[r²SCAN+rVV10] vacuum-separated HfO2 (100) slab containing 6 cation planes and constructed from the nonpolar orthorhombic structure (space group Pbcn), indexed in a 4.9 × 5.7 × 5.2 Å basis, double-sided replacement of oxygen with NH, 1 per side per 30 Å² cell (remark: the same calculation in HSE06 missed its lab check; sensitive to the arrangement of H; the k-mesh can miss a band edge): ionisation energy I from bulk Ev (mean of top and bottom faces) = 6.92 eV
[one-shot HSE06 on r²SCAN+rVV10 orbitals and geometries] unsupported (010) nanosheet comprising 6 cationic layers of orthorhombic Pca21-Hf0.5Zr0.5O2, polar axis: c, ordering: alternate Hf/Zr planes, surface substitution: O → 2 Cl, count on each face: 1 per 27 Å² cell (remark: this method missed its lab check; the k-mesh can miss a band edge): ionisation energy I from bulk Ev (mean of top and bottom faces) = 9.64 eV
[one-shot HSE06 on r²SCAN+rVV10 orbitals and geometries] unsupported 6-cation-layer ZrO2 (010) slab cleaved from the monoclinic P21/c phase, p(2×1) cell, clean slab (remark: this method missed its lab check; the k-mesh can miss a band edge): ionisation energy I from bulk Ev (mean of top and bottom faces) = 8.81 eV
[HSE06 on r²SCAN+rVV10 geometries] freestanding anatase (I41/amd) TiO2 (101) slab with 3 cation layers, clean surface (remark: this method missed its lab check; the k-mesh can miss a band edge): ionisation energy I from bulk Ev (mean of top and bottom faces) = 8.50 eV